Calculated properties

crystal; space group; system; method; remark; result
4H-SiC; -; Mg_Si-Sc_Si associate, 4H polytype, charge -1, spin 1, on the hexagonal site of Si and the quasi-cubic site of Si, about C1 symmetry, nucleus: Si with 4 C at 1.80 to 1.89 Å, 1.8 Å from the atom with the most spin; PBEsol on HSE06 geometries; "the ground state is unsure; the isotropic part lacks core polarization"; "²⁹Si isotropic hyperfine coupling constant 8.80 MHz; anisotropic part b of the silicon-29 hyperfine interaction (where A∥ = a + 2b) 0.17 MHz"
otherwise clean (110)-oriented GaAs surface; -; "reaction Al(CH3)2* → AlCH3* + CH3* (decomposition of an adsorbed fragment; the group's CH3 moves to a surface Ga atom that is bonded to its site, and its Al atom bonds to a surface As atom that is two bonds from its site) at two bonded surface atoms (Ga-CH3 and As-Al(CH3)2), 1.35 nm² supercell"; ωB97M-V//r²SCAN+rVV10; "not checked against measurements; the initial surface has a lower form; the surface rearranged as it relaxed"; "energy of the products relative to the reactants 0.40 eV; ΔE_r to the product at the lowest-energy site found 0.34 eV"
Co(tmeda)Cl adsorbed on Co(0001); -; tmeda: tetramethylethylenediamine; rev-vdW-DF2; "a pose with a barely broken bond is lower; some starts fell apart, so it may be short-lived"; "q_ads (Bader) -0.06 e; adsorption-induced work function change at a coverage of one adsorbate per 1.33 nm² -1.49 eV; highest adsorbate normal-mode frequency (harmonic approximation) 3051 1/cm"
reaction Co(Me-amd)2* + H* → Co(Me-amd)* + HMe-amd* on Co/Si-terminated CoSi2(110); -; HMe-amd: N,N'-dimethylacetamidine, Me-amd: N,N'-dimethylacetamidinate; RPBE//rev-vdW-DF2; this method puts whole depositions too far uphill; reaction energy with each species adsorbed separately -2.82 eV
TiCpCl3 adsorbed on Al-terminated γ-TiAl(110) precovered with 7.3 Cl per nm²; -; 1.37 nm² cell; rev-vdW-DF2; "the surface itself rearranges; the layer rearranges into a lower form than its reference; the search may have missed a lower arrangement of the layer; may include a further rebuilding of the surface; the layer is metastable"; "q_ads (Bader) -0.63 e; work function shift upon adsorption -0.71 eV; highest adsorbate normal-mode frequency (harmonic approximation) 3159 1/cm"
clean (001) facet of m-WO₃; -; etch step HF(g) → F (on 1 W) + H (on 1 O) (HF splitting its H-F bond, starting over W and O), 1.08 nm² supercell; rev-vdW-DF2//r²SCAN+rVV10; "not checked against measurements; the product is barely a minimum"; reverse barrier 0.00 eV
alpha-cristobalite SiO₂ (101) surface carrying 4.9 × 10¹⁴ single silanols/cm²; -; band of the antisymmetric Hf-Cl stretch of Cl bonded to Hf (one mode per cell) at the reacting site after the step Zn-O-H* + HfCl4 → Zn-O-HfCl3* + HCl (earlier: ZnMe2 binds at O-H and loses Me as CH4, then H2O replaces the grafted group's Me with OH, releasing CH4), 1.6 nm² surface cell; r²SCAN+rVV10; the product may have lower forms; "avg. bond length (stretching bonds) 2.328 Å; longitudinal Cartesian force constant between the bonded atoms 15.3 eV/Å²"
a-InGaZnO (In:Ga:Zn = 5:1:6); -; "Ga atom (bonded to 4 O; 3.84 Å from the defect) at an O vacancy (charge +2; the missing O was bonded to 2 In and 2 Zn; nearest metals Zn at 2.2 Å, In at 2.2 Å, Zn at 2.6 Å, In at 2.6 Å and Ga at 3.3 Å)"; r2SCAN; "such values missed their lab check; a learned potential made the glass"; "quadrupole interaction constant C_Q of the ⁷¹Ga nucleus -7.7 MHz; EFG asymmetry parameter η 0.70"
reaction MoH2Cp2* + O* → MoH2(Cp)* + cyclo[CH(O)CHCHCHCH]* on Mo(321) precovered with 10.8 O per nm²; -; supercell area of 1.67 nm²; rev-vdW-DF2; "the barrier may be far too high, as the path may not begin at the reactant's lowest pose; the layer rearranges into a higher form than its reference, and a lower one may exist; the barrier may be too low, as DFT didn't follow the whole path; DFT didn't follow the whole path"; "transition-state Mo–C bond length for the bond being broken 2.54 Å; transition-state C–O distance for the bond being formed 1.73 Å; transition-state imaginary-mode wavenumber with immobile slab atoms, sign dropped 338 1/cm; net charge on the adsorbate at the saddle point (Bader partitioning) -1.66 e; ΔZPE‡ (forward) 0.01 eV"
ordered Ga₀.₂₅Al₀.₇₅P; P-43m, No. 215; point defect Ta_Al, ordered phase of the alloy, optimal growth conditions for incorporation, chemical potentials of -1 eV (Ta) and -0.44 eV (Al) relative to their elemental references; r²SCAN with HSE06 band edges; not checked against measurements; "formation energy at the VBM for charge state +2 1.17 eV; formation energy at the VBM for charge state +1 1.83 eV; formation energy at the VBM for charge state 0 3.13 eV; formation energy at the VBM for charge state -1 5.62 eV; ΔH_f (E_F = E_VBM + E_g/2) 2.98 eV"
gaseous SiBrI3; -; name: bromotriiodosilane; binary-encounter-Bethe (BEB) theory on Hartree-Fock orbitals with an ωB97M-V threshold; this method missed its lab check; maximum total electron ionization cross section σ_max 21.5 Å²
reaction Ni(dmap)2* → Ni(dmap)* + dmap* on Al-terminated NiAl(100); -; dmap: 1-dimethylamino-2-propoxide; rev-vdW-DF2; "this method puts whole depositions too far uphill; a bond is so stretched that an adsorbate may be little more than its pieces"; reaction energy with each species adsorbed separately -0.78 eV
monoclinic HfO₂(010) slab contacted on both sides by TiN(001); -; "added O atom (bonded to 6 Ti at 2.18 to 2.21 Å; 4.2 Å into the electrode from the electrode's outer plane) at O on N's site (4.2 Å into the electrode from the electrode's outer plane) in a stack"; LAK ΔSCF on r²SCAN geometries; "atoms' shifts narrowly missed their lab check; one small model of the interface; the stack has a lower, rebuilt form"; O 1s BE (vs. E_F, calibrated to one measured line) 531.34 eV
zinc blende InP; -; C_P-v_P associate, charge 0, atom: C with 4 In at 2.18 to 2.26 Å, part of the defect; r2SCAN; -; net Bader charge on C in the ground state -1.14 e
amorphous InGaZnO₄ (a-InGaZnO₄); -; "H atom (neighbours Ga at 1.61 Å (which has 3 O), Zn at 2.16 Å (4 O), In at 2.26 Å (5 O); nearest O at 2.42 and 2.67 Å) at an O vacancy holding one H (charge 0; as H on metal; the missing O was bonded to 1 In, 2 Ga and 1 Zn; nearest metals Ga at 1.8 Å, Zn at 2.1 Å, In at 2.3 Å, Ga at 2.4 Å and In at 3.3 Å)"; r2SCAN; "a learned potential made the glass; it may ionize in a larger cell; this form is never the stable one in HSE06"; site-projected s spin magnetisation (PAW sphere) 0.002 electrons
AlSb; F-43m, No. 216; [100] tensile deformation with full transverse and shear relaxation; RPBE; -; "true tensile stress at 30% strain 13.6 GPa; true tensile stress at 32.5% strain 13.4 GPa; true tensile stress at 35% strain 12.5 GPa"
reaction Cu(hfac)2(g) + 7 N2O(g) → Cu(s) + 5/2 CF4(g) + 7/2 CO2(g) + 4 CO(g) + 7 N2(g) + 2 HF(g); -; hfac: hexafluoroacetylacetonate; ωB97M-V with measured sublimation enthalpies; this method missed its lab check; reaction enthalpy at 298 K -21.99 eV
β-ZrF4(-111); -; ligand transfer F* + GaCl3 → Cl* + GaFCl2, which hands Cl to a top Zr atom (originally bonded to 6 F), 1.80 nm² cell; transition-state theory on ωB97M-V//r²SCAN+rVV10; "r2SCAN+rVV10 missed its lab check on barriers; a higher saddle may lie on the way; a lower path may exist; the barrier may be largely the molecule's release from another site; the products lie above the transition state"; "log10 of the gas-surface reaction rate per open site in s⁻¹ at 1 Torr and 250 °C, gas phase as the initial state 3.8; log10 of the gas-surface reaction rate per open site in s⁻¹ at 1 Torr and 350 °C, gas phase as the initial state 3.2; lg(k/s⁻¹) at 150 °C, reactant already adsorbed 4.2; lg(k/s⁻¹) at 250 °C, reactant already adsorbed 5.7; lg(k/s⁻¹) at 350 °C, reactant already adsorbed 6.7"
adsorbate-free Ru(0001); -; C atom (bonded to O and Co) of intact adsorbed Co(CO)3(NO), 0.99 nm⁻² coverage; RPBE ΔSCF on r²SCAN+rVV10 geometries; "its lab check passed, but had no case like this; partly dissociated, with a bond stretched by over 18%"; C 1s binding energy (referenced to the Fermi level, calibrated to one measured line) 285.67 eV
romarchite (SnO); -; F_O-N_O associate, charge 0, atom: F with 4 Sn at 2.30 to 2.44 Å, 3 O at 2.57 to 2.64 Å and 1 N at 2.75 Å, part of the defect; r²SCAN ΔSCF; such values missed their lab check, which had only other elements; "F 1s core-level binding energy shift relative to substitutional F on the O site in charge state +1 -0.25 eV; initial-state term of ΔE_B(F 1s) (reference: F on the O site, defect charge +1) -0.26 eV; final-state contribution to the F 1s core-level shift relative to F on the O site in charge state +1 0.01 eV"
initially bare rutile TiO2(110), after adsorbing 3.5 HBr per nm²; -; 1.15 nm² cell; r²SCAN+rVV10; "a rebuilt layer, which a real surface needn't reach; from a provisional projection; sensitive to the slab's thickness"; mean ICOHP of the intact Ti–O back bonds before modification, for surface Ti bonded to 1 Br of the added atoms -4.26 eV
SiH₃SiH₂ adsorbed on the Si-terminated Mo₃Si(110) surface precovered with 8.9 Si atoms/nm²; -; supercell area of 1.35 nm²; rev-vdW-DF2; -; "nearest-neighbor distance from adsorbate Si to surface Si 2.35 Å; maximum Si-H bond length within the adsorbate 1.50 Å; d(Si–Si) in the adsorbate 2.35 Å"
argutite (GeO₂); -; point defect Sc_Ge, charge 0, spin 1/2, about Cs symmetry, nucleus: O with 3 Ge at 1.89 to 1.91 Å, 2.61 Å from the atom with the most spin, mean of 2 alike; r²SCAN on HSE06 geometries; -; "¹⁷O nuclear quadrupole coupling e²Qq/h 7.03 MHz; Voronoi atomic spin population ρ 0.044 electrons"
LiNbO3-type LiTaO₃; -; point defect Fe_Ta; HSE06; "less sure for a partly filled d or f shell; the host's gap is unsure; this method missed its lab check"; "(0/2−) transition level above the valence band 1.52 eV; (0/2−) transition level below the conduction band 3.90 eV; (2−/3−) triple acceptor level above the valence band 4.25 eV; (2−/3−) triple acceptor level below the conduction band 1.18 eV"
molybdenite (MoS₂); P6₃/mmc, No. 194; N_S-Ti_Mo associate, 2H polytype, at the measured lattice, charge -1, atom: N with 1 Ti at 1.97 Å and 2 Mo at 1.98 Å, part of the defect; PBEsol ΔSCF on r²SCAN geometries; such values missed their lab check; N 1s core-level binding energy shift relative to substitutional N on the S site in charge state -1 -0.09 eV
amorphous indium gallium oxide with an atomic In:Ga ratio of 2:1; -; "O atom (bonded to 4 In; 3.61 Å from the defect) at interstitial H (charge +1; as a hydroxyl; nearest metals Ga at 2.4 Å, Ga at 2.4 Å, Ga at 2.4 Å, In at 2.8 Å and In at 2.9 Å)"; HSE06 on r²SCAN geometries; "such values missed their lab check; a learned potential made the glass; the sign means little, as η is near 1"; C_Q(¹⁷O) 2.14 MHz
Si₀.₅Ge₀.₅(100) with OH-terminated Si and H-terminated Ge on every dimer, on alternate sides of the row; -; reaction O-H* + InMe3 → O-InMe2* + CH4 (first ligand exchange), 1.22 nm² supercell; rev-vdW-DF2//r²SCAN+rVV10; "not checked against measurements; one random arrangement of the alloy"; "reactant adsorption energy (negative if bound) -0.87 eV; overall reaction energy, from separated reactants to separated products -1.52 eV; pre-desorption reaction energy, from separated reactants to adsorbed products -1.55 eV; product desorption energy 0.03 eV"
aqueous-phase scission of the silicon–oxygen bond in Si(OSiH₃)F₂-OSiH₃ (a molecular model for SiO₂) by the F⁻ ion; -; 2 additional explicit water molecules, 1 M etchant, associative mechanism; PBE0-D3(BJ)/SMD//B3LYP-D4; "this method missed its lab check; in ωB97M-V/SMD it lies below a neighboring minimum, so is no barrier from that side"; free energy of the Si–O bond-breaking transition state TS4 relative to the isolated reactants at 25 °C 33.0 kJ mol⁻¹
Al₃Hf; I4/mmm, No. 139; freestanding nanowire (growth direction [100], diameter 0.47 nm), D022, 4 atoms per period, Al₃Hf, competing spin solution with moments as large as 0.27 μB adding up to 0.4 μB; RPBE on rescaled r²SCAN geometries; "not checked against measurements; functionals differ widely on its moments; another spin state competes"; ballistic Landauer conductance normalised to wire cross-sectional area (axial current, 300 K) 0.791 ×10¹⁵ S/m²
amorphous indium zinc oxide with an atomic In:Zn ratio of 1:1; -; "In atom (bonded to 6 O; 2.76 Å from the defect) at interstitial H (charge +1; as a hydroxyl; nearest metals Zn at 2.5 Å, Zn at 2.5 Å, Zn at 2.5 Å, In at 2.7 Å and In at 2.8 Å)"; LAK on r²SCAN geometries; "such values missed their lab check, which had only other elements; a learned potential made the glass; includes a lasting rearrangement of the glass"; ¹¹⁵In NQCC (C_Q) -102 MHz
single Ge vacancy in the near-interface region of SiO₂ on (001)-oriented Ge; -; 0.8 Å into the Ge from interface 1, at a site bonded to 2 Ge + 2 O; TASK; "one site in one model; a metastable level in HSE06; a nearby site is lower; a lower state of another sort isn't counted; includes a wider rearrangement of the stack; the carrier is trapped on other atoms nearby; not converged with the cell's size; the same calculation in HSE06 missed its lab check"; E_t − E_v (-1/-2), Ge 0.53 eV
A-type La₂O₃; -; point defect Bi_La, total magnetic moment 0 μB for q = +2 and 1 μB for q = +1; r2SCAN; "one charge is never the lowest (negative U); such values missed their lab check"; Franck–Condon energy E_FC in final charge state +1, from the ground-state geometry of initial charge state +2 1.48 eV